monoclinic HfO2 (P21/c), Zr on Hf's site next to interstitial O, charge +1, spin 1/2, about C1 symmetry, nucleus: Hf with 7 O at 2.05 to 2.26 Å, 3.22 Å from the atom with the most spin; r2SCAN on HSE06 geometries (remark: this charge is never the stable one); ∫(ρ↑ − ρ↓) dV over the atom's Voronoi cell: -0.001 electrons
amorphous In-Ga-Zn-O (In:Ga:Zn = 1:3:6), Zn atom (bonded to 5 O; to 4 O without the defect; 2.45 Å from the defect) at interstitial H (charge -1; as a hydroxyl; nearest metals Zn at 2.5 Å, Ga at 2.5 Å, Zn at 2.5 Å, Ga at 2.7 Å and Zn at 3.0 Å); LAK on r2SCAN geometries (remark: such values missed their lab check; a learned potential made the glass; metals trap two of the electrons, and in HSE06 such forms are almost never as stable as charge +1; includes a lasting rearrangement of the glass); ⁶⁷Zn C_Q: 22.0 MHz
otherwise clean InAs(111)B-2×2, reaction CH3* → CH3(g) (desorption of a radical) at a surface As adatom, next to an unterminated As atom, 1.92 nm² supercell; RPBE//r2SCAN+rVV10 (remark: not checked against measurements); E_des: 0.74 eV
Mo(110) (clean surface), ordered monolayer of the thiol C6HF5S (R-SH → RS* + ½ H2, R = pentafluorophenyl), surface density 4.09 molecules per nm², 2 in each cell; r2SCAN+rVV10 on rev-vdW-DF2 geometries (remark: not checked against measurements); ΔE_rxn per molecule (vs uncoated surface + gas, negative if favourable): -2.97 eV; bare-substrate work function: 4.77 eV
an O vacancy with added N near the interface of amorphous HfO2 on amorphous InGaZn4O7, 1.0 Å into the amorphous HfO2 from interface 1; HSE06 (remark: one site in one model; this method missed its lab check); isotropic 14N hyperfine parameter at the most spin-polarized atom in charge state +4: 30.4 MHz
adsorbate-free Cu (111) facet, N atom (bonded to 2 C and Si, and to Cu of the surface; one of 2 alike) of intact adsorbed SiMe(NMe2)3, surface coverage 1.14 nm⁻²; RPBE ΔSCF on r2SCAN+rVV10 geometries (remark: its lab check passed, but had no case like this; the hole is probably overscreened in this small cell); N 1s core-level binding energy relative to EF (calibrated against one experimental peak): 399.38 eV
cubic HfC (Fm-3m), substitutional Sb on the Hf site (Sb_Hf); r²SCAN; Bader charge on Sb: 1.77 e; Sb site moment, m(Sb): 0 Bohr magnetons; relaxation volume: 1.4 Å³; d_min(Sb-C): 2.32 Å
hydroxylated monoclinic (-111) ZrO2 with surface densities of 2.3 × 10¹⁴ cm⁻² terminal OH, 2.3 × 10¹⁴ cm⁻² bridging OH and 2.3 × 10¹⁴ cm⁻² H2O, C atom (in C2H5Zn; bonded to 3 H and C) of the adsorbed product of the step O-H* + ZnEt2 → O-ZnEt* + C2H6, surface coverage 0.75 nm⁻²; HSE06 ΔSCF on r2SCAN+rVV10 geometries (remark: not checked against measurements; the product may have lower forms); C 1s binding energy shift vs. C bonded to 3 H and C in gas-phase DEZ: -0.92 eV
amorphous InGaZnO4 (cooled at 270 K/ps), O atom (bonded to 4 Zn; 2.90 Å from the defect) at an O vacancy (charge +2; the missing O was bonded to 1 In, 1 Ga and 1 Zn; nearest metals Zn at 1.9 Å, In at 2.2 Å, Zn at 2.5 Å, Ga at 3.1 Å and Zn at 3.4 Å); r²SCAN (remark: such values missed their lab check; a learned potential made the glass; includes a lasting rearrangement of the glass); C_Q (e²qQ/h) of ¹⁷O: 2.41 MHz; electric field gradient asymmetry parameter: 0.67
4H-SiC, H-Si pair (H_i–Si_C), h configuration on the C sublattice, M(q = +1) = 0 μ_B, M(q = 0) = 1 μ_B, with the q = +1 state metastable; HSE06 + one-dimensional multiphonon theory (remark: one charge is never the lowest (negative U); one vibration describes it poorly; from an extrapolated curve; near or past the s-wave limit, so it only shows fast capture; such values missed their lab check badly, and real capture can be far faster); electron capture cross section by direct multiphonon emission at 300 K for the defect in charge state +1: 3.4e-13 cm²; electron capture cross section by direct multiphonon emission at 150 K for the defect in charge state +1: 6.8e-13 cm²; electron capture cross section by direct multiphonon emission at 450 K for the defect in charge state +1: 2.3e-13 cm²; electron capture coefficient Cn at 300 K by direct multiphonon capture, initial charge state +1: 6.8e-06 cm³/s; Ea of the electron capture cross section around 300 K, defect initially in charge state +1: -0.02 eV
α-cristobalite SiO2(101) with 2.4 OSiMe3 and 2.4 OH per nm², Nb atom (bonded to 5 Cl, and to O of the surface) of intact adsorbed NbCl5, coverage 0.61 per nm²; r2SCAN ΔSCF on r2SCAN+rVV10 geometries (remark: not checked against measurements; one of several forms of this termination; less sure for a transition metal in a compound); initial-state contribution to the Nb 3d5/2 core-level shift relative to Nb bonded to 5 Cl in gas-phase NbCl5: -0.67 eV
amorphous In-Ga-Zn oxide (In:Ga:Zn = 1:3:2), Ga atom (bonded to 4 O; 3.29 Å from the defect) at interstitial H (charge +1; as a hydroxyl; nearest metals Ga at 2.4 Å, In at 2.6 Å, Ga at 2.7 Å, Zn at 2.9 Å and Ga at 3.2 Å); LAK on r2SCAN geometries (remark: such values missed their lab check; a learned potential made the glass); C_Q(⁷¹Ga): 13.4 MHz
corundum (Al2O3), vacancy-Mg pair (Va_Al–Mg_Al), lowest-energy configuration for each charge state; HSE06 (remark: the pair may not be bound; the supercell may bias an open shell's anisotropy; not checked against measurements); dΔE_f/dε for (001) in-plane biaxial strain (positive in tension), q = -3, εF = 0 at the VBM: -452 meV/%; strain derivative of the defect formation energy for uniaxial stress along [100] (tensile strain positive), charge state -3, EF at the VBM, minimum over defect orientations: -173 meV/%; maximum strain derivative of the defect formation energy over orientations, uniaxial tension along [100], charge state -3, Fermi level at the VBM: -138 meV/%
NH2/NH-terminated β-Si3N4(0001) (6.0 NH2 nm⁻², 6.0 NH nm⁻²), band of the antisymmetric Si-N stretch of NH bonded to two Si (one mode per cell) at the reacting site after the step N-H* + Hf(NMe2)4 → N-Hf(NMe2)3* + HNMe2, A_cell = 1.5 nm²; PBEsol (remark: such values missed their lab check in r2SCAN+rVV10; the product may have lower forms); wave number (harmonic): 902 cm^-1
wurtzite GaN, S-Ca pair (S_N–Ca_Ga), lowest-energy configuration for each charge state; HSE06 (remark: not checked against measurements); V_rel (q = 0): 22.3 Å³; slope of the defect formation energy versus biaxial strain in the (001) plane (tensile positive) for charge state 0: -530 meV/%; slope of defect formation energy vs. axial tensile strain, uniaxial stress in the [100] direction, q = 0: -180 meV/%
non-crystalline In-Ga oxide of metal composition In:Ga = 1:2, O atom (bonded to 3 Ga at 1.87 to 1.91 Å), defect-free, melt-quenched sample 5; HSE06 on r2SCAN geometries (remark: such values missed their lab check; a learned potential made the glass); C_Q (e²qQ/h) of ¹⁷O: 5.95 MHz
Ni at the coincidence-site interface joining Cu(001) to TiN(001), one solute per 0.83 nm² of interface, lattice-matched at 13:9 surface cells with a 33.7° twist, mismatch strain of 1.5% and 1.5% taken up by TiN; r²SCAN (remark: not checked against measurements; an idealized interface, with no sites tried inside the TiN); ΔE_seg for the most stable segregation site, bulk Cu substitutional reference (negative = attractive): -0.37 eV
Ru(0001)-(2×2)-O (hcp hollow, 1/4 ML), band of the symmetric C-H stretch of CH3 bonded to Ru (one mode per cell) at the reacting site after the step Pt(MeCp)Me3 → Pt(MeCp)Me2* + Me*, A_cell = 1.0 nm²; rev-vdW-DF2 (remark: not checked against measurements; the product may have lower forms); infrared intensity per cell for polarization perpendicular to the surface: 4.0 km/mol
interstitial B in the subsurface of Al-terminated NiAl(100), energetically most favourable site up to 2.15 Å into the slab, at 1.5 B atoms per square nanometre; r2SCAN+rVV10 on rescaled rev-vdW-DF2 geometries (remark: the same calculation in rev-vdW-DF2 missed its lab check on pure metals; the clean slab may be magnetic; a host atom moved far off its site; metastable, as a structure with a displaced host atom lies lower); B absorption energy E_abs referenced to gas-phase BH3 − 3/2 H2 (negative values are exothermic): 1.10 eV
silicon and titanium co-doped HfO2, antipolar orthorhombic phase (Pbca), at 3.12% and 3.12% of cation sites, respectively, fully relaxed Hf30SiTiO64 supercell, one special quasi-random structure; r²SCAN (remark: not checked against measurements); shortest pseudocubic lattice parameter: 4.987 Å; intermediate pseudocubic lattice constant: 5.054 Å; longest pseudocubic lattice parameter: 5.203 Å
cubic ZnS, substitutional Ba on the Zn site (Ba_Zn); HSE06 (remark: a charge may not be stable); zero-phonon line energy E_ZPL for capture of an electron by the defect with charge +1: 3.16 eV; relaxation energy E_rel (electron capture, initial charge +1): 0.72 eV; mean phonon energy of the q → q − 1 electron-capture transition with q = +1: 26 meV; S (Huang–Rhys, lower bound) for e⁻ capture at q = +1: 27.2; classical barrier height Eb for radiationless electron capture at defect charge +1: 2.06 eV; emission maximum assuming radiative electron capture by a center of charge +1: 2.44 eV
rock-salt MgO, N-Li pair (N_O–Li_Mg), charge 0, spin 1, about C2v symmetry, nucleus: Li with 5 O at 1.96 to 2.16 Å and 1 N at 2.28 Å, part of the defect, 2.28 Å from the atom with the most spin; HSE06; ⁷Li isotropic hyperfine coupling constant: -0.08 MHz; axial component b of the ⁷Li hyperfine tensor (A∥ = A_iso + 2b): 2.39 MHz; ⁷Li quadrupole coupling constant (QCC): 0.04 MHz; ∫(ρ↑ − ρ↓) dV over the atom's Voronoi cell: 0.017 electrons; atomic p spin population ρp (PAW sphere): 0.001 electrons
cubic RuTi (Pm-3m), vacancy-mediated Ca diffusion, substitutional on the Ti site, paired with V_Ti; PBEsol on r2SCAN geometries (remark: the same calculation in r2SCAN missed its lab check; may not be converged with the cell's size; an upper bound); activation energy for diffusion with a frozen-in vacancy concentration: 2.71 eV
ligand redistribution RuH2F3(g) + AlH3(g) → RuH3F2(g) + AlH2F(g); r2SCAN-D4//ωB97X-D3(BJ) (remark: not checked against measurements; a species has a lower, rearranged form; a species is a high-lying doublet, not what would really form); 298 K reaction enthalpy: -289.0 kJ mol⁻¹
gaseous W(NtBu)2, name: bis(tert-butylimido)tungsten; G0W0@ωB97X-D3(BJ)//ωB97X-D3(BJ) (remark: not checked against measurements; spin-contaminated); ionisation energy of occupied level 13, counted from the highest, degenerate levels grouped: 15.6 eV; ionisation energy of occupied level 14, counted from the highest, degenerate levels grouped: 17.7 eV; ionisation energy of occupied level 15, counted from the highest, degenerate levels grouped: 22.3 eV; ionisation energy of occupied level 16, counted from the highest, degenerate levels grouped: 22.8 eV; ionisation energy of occupied level 17, counted from the highest, degenerate levels grouped: 26.6 eV
H added to a regular Si-Si bond near the interface of SiO2 on unstrained Si0.5Ge0.5(001), in the Si0.5Ge0.5, 0.7 Å away from interface 2; TASK (remark: one site in one model; the passivant doesn't stay bonded at the defect; the same calculation in HSE06 missed its lab check); thermodynamic charge transition level ε(+1/-1) referenced to the Si0.5Ge0.5 valence band maximum: 0.38 eV
Nb on W's site beside F on S's site in free-standing monolayer 2H-WS2; HSE06 (remark: a lower bound, as the guest's own compounds aren't counted; not checked against measurements); W-rich neutral formation energy relative to bcc Nb for Nb and gas-phase F2 for F: -3.76 eV; S-rich neutral formation energy relative to bcc Nb for Nb and gas-phase F2 for F: -5.14 eV
SiHCl(ads) → SiCl(ads) + H(ads) on C54-TiSi2(131) (Si/Ti termination, a < b < c); harmonic transition-state theory on optB88-vdW//rev-vdW-DF2 (remark: the same calculation in rev-vdW-DF2 missed its lab check on barriers; further bonds break past the saddle); log10 of the rate constant of the forward reaction in s⁻¹ at 200 °C: 9.4; log10 of the rate constant of the forward reaction in s⁻¹ at 300 °C: 10.1; log10 of the rate constant of the forward reaction in s⁻¹ at 400 °C: 10.5; log10 of the backward rate constant in site⁻¹ s⁻¹ at 300 °C and unit coverages: 12.7
one Cr atom on free-standing pristine monolayer 1H-MoS2, at 4% biaxial tension; rev-vdW-DF2 on r2SCAN+rVV10 geometries (remark: not checked against measurements; assumes that the spin changes freely); activation energy for penetration of the sheet from the site where it lands: 1.35 eV
amorphous Ga-Zn oxide (Ga:Zn = 1:1), O atom (bonded to 1 Ga and 2 Zn; 3.76 Å from the defect) at interstitial H (charge +1; as a hydroxyl; nearest metals Ga at 2.4 Å, Zn at 2.7 Å, Ga at 2.8 Å, Zn at 2.8 Å and Ga at 3.4 Å); HSE06 on r2SCAN geometries (remark: such values missed their lab check; a learned potential made the glass); C_Q (e²qQ/h) of ¹⁷O: 5.26 MHz
F/Au(111) with 6.9 F atoms nm⁻² adsorbed on the originally clean surface, reaction 1/2 F2(g) → F(surface), A = 0.87 nm² per surface cell; r2SCAN+rVV10 (remark: this method missed its lab check; a rebuilt layer, which a real surface needn't reach); ΔEr averaged over coverage from 0 to this value: -1.86 eV; interval-averaged reaction energy (coverage from 4.6/nm² to the current coverage): -1.68 eV
zinc-blende GaAs (F-43m), Ir on Ga's site, charge +1, spin 1/2, about C3v symmetry, nucleus: Ga with 4 As at 2.45 to 2.46 Å, 7.02 Å from the atom with the most spin, mean of 3 alike; DD-PBE0 on HSE06 geometries (remark: sensitive to the k-mesh; rough, as it's sensitive to the k-mesh; the isotropic part lacks core polarization); gallium-69 contact hyperfine constant: 22.9 MHz; ⁶⁹Ga anisotropic hyperfine parameter b (A∥ = a + 2b): 0.99 MHz